Calculated properties

formula; system; method; remark; result
amorphous form of InGaZnO₄; "Ga atom (neighbours O at 1.84, 1.84 and 1.85 Å; nearest metal Ga at 2.98 Å; 1.76 Å from the defect) with the most spin in its sphere at an O vacancy (charge +1; the missing O was bonded to 2 Ga and 1 Zn; nearest metals Ga at 1.8 Å, Ga at 1.8 Å, Zn at 2.4 Å, Ga at 3.9 Å and In at 3.9 Å)"; r²SCAN; "a learned potential made the glass; this form is never the stable one in HSE06"; "spin-up minus spin-down s-electron count in the atomic PAW sphere 0.045 electrons; p-projected spin density integrated over the atomic PAW sphere 0.076 electrons; d spin density integrated over the atom's PAW sphere 0.012 electrons"
hafnium at the Σ3 (111)[1-10] symmetric tilt grain boundary in fcc copper; Cu-site substitution, d = 2.1 Å from the GB plane, GB area per solute 0.66 nm²; r²SCAN; this method missed its lab check; solute segregation energy, referenced to a substitutional site in bulk Cu (negative values favour segregation) 0.05 eV
wurtzite zinc oxide; Y_Zn defect, q = +1, n_def = 1 × 10²⁰ cm⁻³, no scattering by free carriers; HSE06 (partly with r2SCAN force constants) + T-matrix and Boltzmann transport; "the same calculation in r2SCAN missed its lab check on dopants that give free carriers; the defect's scattering is probably a little low"; "average inverse relaxation time for phonon-defect scattering at 1.5 THz (force-constant change ΔK only) 22 ns⁻¹; average inverse relaxation time for phonon-defect scattering at 2 THz (force-constant change ΔK only) 66 ns⁻¹; average inverse relaxation time for phonon-defect scattering at 3 THz (force-constant change ΔK only) 38 ns⁻¹; average inverse relaxation time for phonon-defect scattering at 4 THz (force-constant change ΔK only) 23 ns⁻¹"
Cr adatom on a free-standing 1H-WS₂ monolayer with a nearest-neighbour S divacancy in the top layer; -; rev-vdW-DF2 on r2SCAN+rVV10 geometries; "not checked against measurements; assumes that the spin changes freely"; "through-sheet diffusion barrier from above, starting at the landing site 2.85 eV; bottom-to-top penetration barrier (E_b) from the as-landed adsorbed state 1.57 eV"